DFT results

crystal	space group	system	functional	remark	ΔE_sub [eV]
AgIn5S4Se4	P-42m	As substituting for Se, 1 in 8	hybrid DFT (HSE06)	doubtful: it includes the strain energy of another functional's geometry	1.71